Simulation summary

Crystal; Case; Method; Remark; ¹⁷O quadrupolar coupling constant C_Q [MHz]
a-InGaZnO₄ (low density, 5.53 g/cc); "O atom (bonded to 1 Ga and 3 Zn; 3.87 Å from the defect) at an O vacancy (charge +2; the missing O was bonded to 2 Ga and 2 Zn; nearest metals Zn at 2.1 Å, Ga at 2.3 Å, Ga at 2.4 Å, Zn at 2.4 Å and Ga at 2.9 Å)"; LAK on r2SCAN geometries; "such values missed their lab check; a learned potential made the glass"; 1.43